Formula & Space group & Theory & Remark & Result \\
\hline
Ti5Al2C3(0001)/CdCN2(01-12) & - & r²SCAN+rVV10 with HSE06 band edges & this method failed a lab check: a barrier's change between two metals on one substrate & Schottky barrier Φn 1.54 eV; Schottky barrier Φp 2.05 eV \\
Fm-3m Ac(111) on Im-3m Fe(110), fit 4 & - & r²SCAN+rVV10 & - & work of separation 2.94 J/m2; smallest cross-interface atomic separation 2.75 Å; Φ(Ac) − Φ(Fe) -1.83 eV \\
ZrSe3(001) grown on Si2N2O(100), lattice match 2 & - & r²SCAN+rVV10 with HSE06 band edges & - & valence band offset ΔEv (positive if lower in Si2N2O) 1.95 eV; conduction band offset ΔEc (positive if lower in Si2N2O) -3.76 eV \\
Al0.1875Ga0.8125As0.5625Sb0.4375/Al0.6875Ga0.3125As0.625Sb0.375 heterojunction, pseudomorphic on GaAs(001) & - & HSE06+SOC & - & conduction band offset ΔEc (positive if lower in Al0.1875Ga0.8125As0.5625Sb0.4375) -0.118 eV; valence band offset ΔEv (positive if lower in Al0.6875Ga0.3125As0.625Sb0.375) 0.276 eV; calculated energy gap of Al0.1875Ga0.8125As0.5625Sb0.4375 1.09 eV; calculated energy gap of Al0.6875Ga0.3125As0.625Sb0.375 1.25 eV \\
Fm-3m Ag(111) on I41/a CaZnF4(112) & - & r²SCAN+rVV10 & this method failed a lab check: work of separation & work of separation 0.572 J/m2 \\
SrMoO4(001)/Cu2ZnSnS4(001), lattice match 2 & - & r²SCAN+rVV10 & - & work of separation 0.737 J/m2; smallest cross-interface atomic separation 2.06 Å; interface dipole (ID) -0.865 eV \\
BaO(100)/CuInSe2(101), lattice match 2 & - & r²SCAN+rVV10 & - & work of separation 0.560 J/m2; smallest cross-interface atomic separation 1.79 Å; interface dipole (ID) -1.81 eV \\
AlGeTe3 & P-31m, trigonal & r2SCAN & - & D_calc 5.11 g/cm3; E_compound − E_competing phases 5 meV per atom; cohesive energy 3.16 eV/atom \\
rock salt-structured TaC(001)–Mo(110) interface & - & r²SCAN+rVV10 & - & work of separation 3.80 J/m2; work of adhesion (capped at twice the metal surface energy) 3.80 J/m2; Young–Dupré contact angle 82.6 °; interface distance d_int 1.64 Å \\
CaCO3(10-11)/CdP2(110), lattice match 2 & - & r²SCAN+rVV10 & - & work of separation 0.728 J/m2; smallest cross-interface atomic separation 2.38 Å; interface dipole (ID) -1.04 eV \\
vertical MoTeS/MoS2 heterostructure of monolayers & - & r²SCAN+rVV10 & - & interlayer binding energy 17.7 meV/Å^2; vertical distance between the layers 3.36 Å; interfacial dipole shift 0.0305 eV \\
Ti8C5 & R-3m & r2SCAN & - & volume 12 A^3/atom \\
PdHg(110)/monoclinic Al2O3(100) & - & r²SCAN+rVV10 with HSE06 band edges & this method failed a lab check: a barrier's change between two metals on one substrate & Schottky barrier Φn 2.63 eV; Schottky barrier Φp 4.01 eV \\
YNi2Al5 & Immm & r2SCAN & - & D_calc 4.39 g/cm3; E_compound − E_competing phases 10 meV per atom; cohesive energy 4.53 eV/atom; DOS(EF) 0.28 per eV per atom \\
Cmcm YSi(010) on Pbcn AlTaO4(001) & - & r²SCAN+rVV10 & - & smallest cross-interface atomic separation 2.20 Å; interface dipole (ID) -1.75 eV \\
Mo0.25W0.75Te2 on PtSeTe & - & HSE06 with r²SCAN's spin-orbit shift & - & calculated energy gap of PtSeTe 1.13 eV; calculated energy gap of Mo0.25W0.75Te2 1.22 eV \\